Computed values

TeAsBr in P3m1 was studied in LDA, where its computed band gap equals 0.79 eV.
Within PET-MAD-S 1.6 (machine-learned potential), Ba4GeS5 in I4 is found to have a volume of 31.2 Å³/atom.